Computed values

Ba2IrO4 (I4/mmm), (100) surface, 4.0 Å film by PBEsol → average DOS within approximately ±0.2 eV of the Fermi level 0.661 states/eV per atom
cubic Zn2Pd6B (Fm-3m), (111)-oriented surface, 9.1-Å-thick slab by r2SCAN (remark: doubtful) → average DOS within approximately ±0.2 eV of the Fermi level 0.233 states/eV per atom
NiPtFe4, slab model of the (110) surface, ≈8-Å-thick layer with the outermost Fe substituted by Ru, indices in the ordered crystal's lattice basis by PBEsol → average DOS within approximately ±0.2 eV of the Fermi level 1.263 states/eV per atom, near-EF spin polarization -10.53 %, maximum local spin moment 2.514 μ_B
Fe6ZrGe4 (R-3m), (0001) surface, 13.1 Å film by r2SCAN (remark: not the ground state) → average DOS within approximately ±0.2 eV of the Fermi level 0.442 states/eV per atom, near-EF spin polarization -17.28 %, maximum local spin moment 2.967 μ_B
TiSbSe4 (C2/m) by r2SCAN+rVV10 → average DOS within approximately ±0.2 eV of the Fermi level 0.349 states/eV per atom
tetragonal AlGa4La5 (P4/mmm) by HSE06 → average DOS within approximately ±0.2 eV of the Fermi level 0.318 states/eV per atom
tetragonal Pd2Sc3Mg (P4/mmm) by PBEsol → average DOS within approximately ±0.2 eV of the Fermi level 0.840 states/eV per atom, G_VRH 37.51 GPa, Young's modulus E in the Hill approximation 97.36 GPa, elastic stiffness coefficient c11 143.4 GPa, elastic stiffness coefficient c12 76.22 GPa, elastic stiffness coefficient c13 59.27 GPa
tetragonal Pd2LaGeSb (P4/nmm), (110)-oriented surface, 4.5-Å-thick slab by HSE06 → average DOS within approximately ±0.2 eV of the Fermi level 0.488 states/eV per atom
orthorhombic Nb3As2P (Imm2), (010)-oriented surface, 15.2-Å-thick slab by r2SCAN → average DOS within approximately ±0.2 eV of the Fermi level 0.417 states/eV per atom
NiCo2W, slab model of the (100) surface, ~9 Å thick ({110} of the parent tetragonal lattice), outermost Co replaced by Fe by r2SCAN → average DOS within approximately ±0.2 eV of the Fermi level 0.903 states/eV per atom, near-EF spin polarization -41.69 %, maximum local spin moment 2.746 μ_B
tetragonal RhU2C2 (I4/mmm), (001)-oriented surface, 18.5-Å-thick slab by PBEsol+SOC (remark: doubtful) → average DOS within approximately ±0.2 eV of the Fermi level 2.066 states/eV per atom, maximum local spin moment 1.011 μ_B, maximum on-site orbital magnetic moment (absolute value) 1.166 μ_B
tetragonal Co2Fe6N (I4/mmm), (101)-oriented surface, 12.3-Å-thick slab by r2SCAN → average DOS within approximately ±0.2 eV of the Fermi level 0.475 states/eV per atom, near-EF spin polarization -29.82 %, maximum local spin moment 2.956 μ_B
tetragonal Ga5Co2Hf (I4/mmm), (100)-oriented surface, 9.8-Å-thick slab by r2SCAN → average DOS within approximately ±0.2 eV of the Fermi level 0.422 states/eV per atom, near-EF spin polarization -12.46 %, maximum local spin moment 1.579 μ_B
hexagonal CuYSi (P-6m2) by r2SCAN+SOC → average DOS within approximately ±0.2 eV of the Fermi level 0.508 states/eV per atom, Fermi-surface average of vF 4.733 10⁵ m/s
Co2BaSi2, slab model of the (101) surface, ≈11-Å-thick layer with the outermost Si substituted by Ge, indices in the ordered crystal's lattice basis by PBEsol → average DOS within approximately ±0.2 eV of the Fermi level 0.733 states/eV per atom, near-EF spin polarization 1.16 %, maximum local spin moment 0.503 μ_B
C14 LuMg2 (P63/mmc), (10-10)-oriented surface, 10.2-Å-thick slab by HSE06 → average DOS within approximately ±0.2 eV of the Fermi level 0.674 states/eV per atom
monoclinic TiMn2S4 (C2/m), (010)-oriented surface, 4.9-Å-thick slab by PBEsol → average DOS within approximately ±0.2 eV of the Fermi level 0.699 states/eV per atom, near-EF spin polarization -0.15 %, maximum local spin moment 3.374 μ_B
Ni3GeSe4 (I-42m), (100) surface, 8.1 Å film by HSE06 → average DOS within approximately ±0.2 eV of the Fermi level 0.439 states/eV per atom
cubic ZnAg2Mg (Fm-3m) by vdW-DF3-opt2 → average DOS within approximately ±0.2 eV of the Fermi level 0.260 states/eV per atom, Fermi-surface average of vF 13.47 10⁵ m/s
rhombohedral ZrHf2Sc2 (R-3m) by optB88-vdW → average DOS within approximately ±0.2 eV of the Fermi level 1.520 states/eV per atom
monoclinic AgNiSe3 (C2/m) by r2SCAN → average DOS within approximately ±0.2 eV of the Fermi level 0.372 states/eV per atom
LaAgZn2 (Fm-3m), (110) surface, 12.1 Å film by PBEsol → average DOS within approximately ±0.2 eV of the Fermi level 0.642 states/eV per atom
ZrPt2Si2 (P4/nmm), (100) surface, 7.8 Å film by PBEsol → average DOS within approximately ±0.2 eV of the Fermi level 0.476 states/eV per atom
Ni4Pt5, slab model of the (001) surface, around 8 Å thick, {210} surface in the parent cubic setting by r2SCAN → average DOS within approximately ±0.2 eV of the Fermi level 1.054 states/eV per atom, near-EF spin polarization -46.33 %, maximum local spin moment 0.973 μ_B
rhombohedral W4C3 (R-3m), (11-20)-oriented surface, 7.5-Å-thick slab by TM → average DOS within approximately ±0.2 eV of the Fermi level 0.472 states/eV per atom
SnPtSc, slab model of the (10-10) surface, roughly 8 Å in thickness, outermost Pt sites occupied by Cu by PBEsol → average DOS within approximately ±0.2 eV of the Fermi level 0.894 states/eV per atom
orthorhombic Sn2Si3C4Ge (Imm2), (010)-oriented surface, 6.9-Å-thick slab by HSE06 → average DOS within approximately ±0.2 eV of the Fermi level 0.132 states/eV per atom
orthorhombic ZnAg2Sc (Cmcm), (001)-oriented surface, 9.2-Å-thick slab by PBEsol → average DOS within approximately ±0.2 eV of the Fermi level 0.745 states/eV per atom
Ir3Ni (Pmmm), (110) surface, 4.4 Å film by LDA → average DOS within approximately ±0.2 eV of the Fermi level 1.562 states/eV per atom
trigonal Sn6PdBa2 (P-3m1) by r2SCAN-L → average DOS within approximately ±0.2 eV of the Fermi level 0.371 states/eV per atom
tetragonal Zr4Mg5 (I4/mmm), (101)-oriented surface, 7.6-Å-thick slab by LDA → average DOS within approximately ±0.2 eV of the Fermi level 1.173 states/eV per atom
rhombohedral TaYN2 (R-3m), (10-10)-oriented surface, 3.7-Å-thick slab by BLYP (remark: doubtful) → average DOS within approximately ±0.2 eV of the Fermi level 0.383 states/eV per atom